Relaxed structures from a DFT study of CH2C(CH)NH2 adsorbed on Al/Cu-terminated θ-CuAl2(101)

They can include metastable forms and reference structures, such as a clean host or a free molecule. Learned potentials proposed many of the starting structures, and made any amorphous part.

A slab (Al48C3Cu24H5N), relaxed in rev-vdW-DF2 with the first 30 atoms held:
81
Lattice="12.0884 0 0 -3.0221 11.6434 0 0 0 22.5" pbc="T T F"
Al 3.979 2.763 6
Al 10.023 2.763 6
Al 0.957 6.644 6
Al 7.001 6.644 6
Al -2.065 10.525 6
Al 3.979 10.525 6
Cu 0 1.254 6.348
Cu 6.044 1.254 6.348
Cu 3.022 5.135 6.348
Cu 9.066 5.135 6.348
Cu 0 9.016 6.348
Cu 6.044 9.016 6.348
Al 0.957 3.626 6.696
Al 7.001 3.626 6.696
Al 3.979 7.507 6.696
Al 10.023 7.507 6.696
Al 0.957 11.388 6.696
Al 7.001 11.388 6.696
Al 2.065 1.235 7.896
Al 8.11 1.235 7.896
Al -0.957 5.116 7.896
Al 5.088 5.116 7.896
Al 2.065 8.997 7.896
Al 8.11 8.997 7.896
Cu 3.022 3.607 8.244
Cu 9.066 3.607 8.244
Cu 0 7.488 8.244
Cu 6.044 7.488 8.244
Cu 3.022 11.369 8.244
Cu 9.066 11.369 8.244
Al 5.038 2.068 8.597
Al 11.136 2.094 8.59
Al 2.024 5.961 8.571
Al 8.101 5.965 8.61
Al -0.973 9.836 8.582
Al 5.061 9.847 8.577
Al 6.984 3.556 9.745
Al 3.98 7.456 9.713
Al 0.967 11.316 9.745
Al 7.011 11.311 9.746
Al 1.001 3.601 9.782
Al 10.049 7.468 9.773
Cu 9.01 2.025 10.12
Cu 6.014 5.911 10.124
Cu 3.004 9.809 10.128
Cu 9.053 9.776 10.145
Cu 2.992 2.053 10.196
Cu -0.031 5.966 10.212
Al 9.893 4.433 10.427
Al 1.032 0.392 10.483
Al 6.975 0.493 10.502
Al 0.964 8.246 10.537
Al 7.022 8.249 10.493
Al 3.923 4.399 10.564
Al 11.045 1.844 11.507
Al 2.048 5.952 11.64
Al 5.058 9.764 11.618
Al 5.025 1.99 11.668
Al 7.994 5.91 11.721
Al -1.011 9.698 11.695
Cu -0.218 4.152 11.824
Cu 3.058 0.369 12.01
Cu 9.045 0.408 12.021
Cu 6.037 4.301 12.027
Cu 3.096 8.23 12.001
Cu 9.07 8.185 12.059
Al 1.568 2.384 12.334
Al 7.678 2.501 12.33
Al 4.807 6.515 12.273
Al 1.664 10.245 12.346
Al 7.702 10.284 12.34
Al -1.444 6.371 12.442
C -0.692 4.985 13.726
N 1.647 5.635 13.667
C 0.635 4.614 13.909
H 1.354 6.544 14.047
H 10.671 4.256 14.114
H 2.548 5.394 14.099
C 1.211 3.279 14.211
H 0.465 2.605 14.657
H 2.112 3.311 14.843

A slab (Al48C3Cu24H5N), relaxed in rev-vdW-DF2 with the first 30 atoms held:
81
Lattice="12.0884 0 0 -3.0221 11.6434 0 0 0 22.5" pbc="T T F"
Al 3.979 2.763 6
Al 10.023 2.763 6
Al 0.957 6.644 6
Al 7.001 6.644 6
Al -2.065 10.525 6
Al 3.979 10.525 6
Cu 0 1.254 6.348
Cu 6.044 1.254 6.348
Cu 3.022 5.135 6.348
Cu 9.066 5.135 6.348
Cu 0 9.016 6.348
Cu 6.044 9.016 6.348
Al 0.957 3.626 6.696
Al 7.001 3.626 6.696
Al 3.979 7.507 6.696
Al 10.023 7.507 6.696
Al 0.957 11.388 6.696
Al 7.001 11.388 6.696
Al 2.065 1.235 7.896
Al 8.11 1.235 7.896
Al -0.957 5.116 7.896
Al 5.088 5.116 7.896
Al 2.065 8.997 7.896
Al 8.11 8.997 7.896
Cu 3.022 3.607 8.244
Cu 9.066 3.607 8.244
Cu 0 7.488 8.244
Cu 6.044 7.488 8.244
Cu 3.022 11.369 8.244
Cu 9.066 11.369 8.244
Al 5.065 2.073 8.581
Al 11.119 2.096 8.578
Al 2.025 5.969 8.587
Al 8.104 5.962 8.585
Al -0.991 9.831 8.61
Al 5.09 9.851 8.621
Al 6.993 3.567 9.735
Al 0.966 11.329 9.732
Al 7.039 11.366 9.74
Al 0.975 3.569 9.763
Al 3.981 7.434 9.754
Al 10.051 7.435 9.787
Cu 2.995 2.031 10.132
Cu 9.025 2.046 10.107
Cu 6.024 5.923 10.143
Cu 3.005 9.793 10.136
Cu -0.023 5.932 10.174
Cu 9.069 9.784 10.218
Al 10.06 4.314 10.427
Al 6.963 0.519 10.472
Al 3.97 4.371 10.496
Al 7.057 8.219 10.545
Al 0.983 0.416 10.55
Al 0.857 8.321 10.563
Al 11.068 1.971 11.606
Al 8.054 5.76 11.601
Al 2.012 5.888 11.618
Al 5.029 2.005 11.654
Al 5.028 9.787 11.666
Al -1.02 9.821 11.932
Cu 3.081 0.448 12.032
Cu 9.002 0.464 11.96
Cu 0.055 4.241 12.028
Cu 6.026 4.295 12.024
Cu 3.033 8.192 12.019
Cu 9.122 8.025 12.065
Al 1.661 2.459 12.347
Al 7.703 2.547 12.321
Al 4.65 6.376 12.335
Al 1.727 10.34 12.309
Al 7.687 10.389 12.26
Al -1.488 6.079 12.377
C -1.73 8.902 13.554
H -1.018 8.206 14.03
H 9.094 11.43 14.038
C 8.488 10.507 14.112
C 9.359 9.354 14.433
H 7.696 10.676 14.856
N 9.162 8.756 15.634
H 9.634 7.887 15.86
H 8.436 9.08 16.263

A slab (Al48C3Cu24H5N), relaxed in rev-vdW-DF2 with the first 30 atoms held:
81
Lattice="12.0884 0 0 -3.0221 11.6434 0 0 0 22.5" pbc="T T F"
Al 3.979 2.763 6
Al 10.023 2.763 6
Al 0.957 6.644 6
Al 7.001 6.644 6
Al -2.065 10.525 6
Al 3.979 10.525 6
Cu 0 1.254 6.348
Cu 6.044 1.254 6.348
Cu 3.022 5.135 6.348
Cu 9.066 5.135 6.348
Cu 0 9.016 6.348
Cu 6.044 9.016 6.348
Al 0.957 3.626 6.696
Al 7.001 3.626 6.696
Al 3.979 7.507 6.696
Al 10.023 7.507 6.696
Al 0.957 11.388 6.696
Al 7.001 11.388 6.696
Al 2.065 1.235 7.896
Al 8.11 1.235 7.896
Al -0.957 5.116 7.896
Al 5.088 5.116 7.896
Al 2.065 8.997 7.896
Al 8.11 8.997 7.896
Cu 3.022 3.607 8.244
Cu 9.066 3.607 8.244
Cu 0 7.488 8.244
Cu 6.044 7.488 8.244
Cu 3.022 11.369 8.244
Cu 9.066 11.369 8.244
Al 5.076 2.087 8.588
Al 11.122 2.063 8.611
Al 2.062 5.969 8.611
Al 8.063 5.96 8.587
Al -0.982 9.843 8.591
Al 5.08 9.858 8.589
Al 0.973 11.335 9.731
Al 0.951 3.558 9.767
Al 7.007 3.576 9.79
Al 10.017 7.44 9.753
Al 4.003 7.48 9.766
Al 7.031 11.319 9.772
Cu 9.068 2.034 10.14
Cu -0.036 5.935 10.116
Cu 3.01 9.802 10.14
Cu 9.057 9.8 10.142
Cu 3.002 2.075 10.188
Cu 6.006 5.947 10.213
Al 4.025 4.419 10.407
Al 7.097 0.432 10.477
Al 0.963 0.53 10.546
Al 10.076 4.34 10.514
Al 0.931 8.315 10.483
Al 7.002 8.254 10.536
Al 5.116 1.925 11.552
Al 8.116 5.868 11.569
Al 1.953 5.959 11.601
Al 11.158 2.019 11.697
Al 5.037 9.731 11.707
Al -1.014 9.789 11.673
Cu 3.074 0.441 11.989
Cu 9.14 0.407 12.044
Cu 0.072 4.296 12.013
Cu 3.009 8.216 12.026
Cu 9.116 8.176 12.039
Cu 6.088 4.242 12.072
Al 7.776 2.477 12.334
Al -1.33 6.372 12.347
Al 1.675 10.31 12.348
Al 2.345 3.248 12.391
Al 4.547 6.38 12.407
Al 7.737 10.258 12.351
C 5.232 5.144 13.784
C 3.117 3.763 14.235
H 6.148 5.445 14.318
C 4.542 4.094 14.434
H 2.5 4.658 14.419
H 2.784 2.977 14.933
N 5.198 3.333 15.348
H 6.213 3.358 15.389
H 4.737 2.541 15.782

A slab (Al48C3Cu24H5N), relaxed in rev-vdW-DF2 with the first 30 atoms held:
81
Lattice="12.0884 0 0 -3.0221 11.6434 0 0 0 22.5" pbc="T T F"
Al 3.979 2.763 6
Al 10.023 2.763 6
Al 0.957 6.644 6
Al 7.001 6.644 6
Al -2.065 10.525 6
Al 3.979 10.525 6
Cu 0 1.254 6.348
Cu 6.044 1.254 6.348
Cu 3.022 5.135 6.348
Cu 9.066 5.135 6.348
Cu 0 9.016 6.348
Cu 6.044 9.016 6.348
Al 0.957 3.626 6.696
Al 7.001 3.626 6.696
Al 3.979 7.507 6.696
Al 10.023 7.507 6.696
Al 0.957 11.388 6.696
Al 7.001 11.388 6.696
Al 2.065 1.235 7.896
Al 8.11 1.235 7.896
Al -0.957 5.116 7.896
Al 5.088 5.116 7.896
Al 2.065 8.997 7.896
Al 8.11 8.997 7.896
Cu 3.022 3.607 8.244
Cu 9.066 3.607 8.244
Cu 0 7.488 8.244
Cu 6.044 7.488 8.244
Cu 3.022 11.369 8.244
Cu 9.066 11.369 8.244
Al 2.026 5.955 8.54
Al 5.085 2.078 8.593
Al 11.097 2.077 8.57
Al 8.063 5.956 8.597
Al 5.042 9.841 8.573
Al -0.96 9.851 8.611
Al 0.949 3.54 9.729
Al 4.004 7.44 9.687
Al 10.005 7.441 9.749
Al 7 11.328 9.711
Al 7.016 3.567 9.768
Al 0.984 11.355 9.764
Cu 3.011 2.027 10.133
Cu 9.046 2.043 10.125
Cu -0.08 5.903 10.115
Cu 9.05 9.792 10.123
Cu 6.016 5.94 10.196
Cu 2.998 9.82 10.244
Al 0.975 0.494 10.485
Al 7.005 0.479 10.537
Al 4.071 4.274 10.502
Al 9.982 4.375 10.509
Al 0.871 8.269 10.475
Al 6.957 8.282 10.561
Al 1.977 5.684 11.427
Al 11.098 2.003 11.621
Al 5.089 9.836 11.642
Al 5.032 1.938 11.703
Al 8.044 5.883 11.685
Al -1.044 9.798 11.714
Cu 2.911 7.962 11.795
Cu 3.007 0.444 12.037
Cu 9.143 0.465 11.999
Cu 6.099 4.248 12.044
Cu -0.027 4.287 12.017
Cu 9.073 8.194 12.033
Al 1.667 2.539 12.337
Al -1.391 6.379 12.333
Al 7.853 10.414 12.272
Al 7.718 2.474 12.355
Al 4.673 6.216 12.381
Al 1.627 10.323 12.383
C 3.582 7.338 13.682
N 4.722 9.494 13.679
C 3.517 8.714 13.896
H 5.552 9.011 14.046
H 2.717 6.799 14.094
H 4.673 10.422 14.117
C 2.332 9.536 14.211
H 1.489 8.927 14.567
H 2.527 10.36 14.916

A slab (Al48C3Cu24H5N), relaxed in rev-vdW-DF2 with the first 30 atoms held:
81
Lattice="12.0884 0 0 -3.0221 11.6434 0 0 0 22.5" pbc="T T F"
Al 3.979 2.763 6
Al 10.023 2.763 6
Al 0.957 6.644 6
Al 7.001 6.644 6
Al -2.065 10.525 6
Al 3.979 10.525 6
Cu 0 1.254 6.348
Cu 6.044 1.254 6.348
Cu 3.022 5.135 6.348
Cu 9.066 5.135 6.348
Cu 0 9.016 6.348
Cu 6.044 9.016 6.348
Al 0.957 3.626 6.696
Al 7.001 3.626 6.696
Al 3.979 7.507 6.696
Al 10.023 7.507 6.696
Al 0.957 11.388 6.696
Al 7.001 11.388 6.696
Al 2.065 1.235 7.896
Al 8.11 1.235 7.896
Al -0.957 5.116 7.896
Al 5.088 5.116 7.896
Al 2.065 8.997 7.896
Al 8.11 8.997 7.896
Cu 3.022 3.607 8.244
Cu 9.066 3.607 8.244
Cu 0 7.488 8.244
Cu 6.044 7.488 8.244
Cu 3.022 11.369 8.244
Cu 9.066 11.369 8.244
Al 5.063 2.08 8.592
Al 11.126 2.087 8.577
Al 2.014 5.947 8.601
Al 8.108 5.971 8.619
Al 5.072 9.84 8.584
Al -0.957 9.85 8.591
Al 3.973 7.439 9.729
Al 7.007 11.33 9.743
Al 0.947 3.58 9.814
Al 6.997 3.562 9.754
Al 10.069 7.461 9.766
Al 0.974 11.332 9.755
Cu 9.038 2.04 10.136
Cu 3.006 2.056 10.141
Cu 5.998 5.911 10.131
Cu 3.013 9.813 10.126
Cu 9.06 9.8 10.127
Cu 0.012 5.923 10.265
Al 1.025 0.45 10.468
Al 6.992 0.503 10.502
Al 10.003 4.379 10.463
Al 7.009 8.27 10.48
Al 3.82 4.448 10.622
Al 1.011 8.181 10.559
Al 11.092 1.874 11.573
Al 5.028 2.01 11.626
Al 5.074 9.787 11.627
Al 8.015 5.898 11.656
Al -0.992 9.718 11.661
Cu 3.062 0.397 12.027
Cu 9.067 0.432 12.031
Cu 6.033 4.31 12.021
Cu 3.131 8.246 12
Cu 9.054 8.217 12.013
Cu -0.115 4.152 12.075
Al 1.948 5.939 12.076
Al 1.661 2.444 12.338
Al 7.678 2.515 12.342
Al 4.759 6.473 12.316
Al 1.679 10.266 12.327
Al 7.733 10.323 12.333
Al -1.45 6.415 12.362
C -0.868 5.168 13.774
C 1.431 6.147 14.071
H 1.103 7.2 14.105
H 10.433 4.57 14.258
C 0.342 5.245 14.484
H 2.333 6.053 14.694
N 0.569 4.457 15.563
H -0.063 3.692 15.781
H 1.475 4.459 16.018
